{"compound": "W3O5NH", "space_group": "P31m, No. 157", "method": "r2SCAN+U", "D_calc [g/cm^3]": 9.20, "energy relative to the most stable decomposition products [meV/atom]": 93}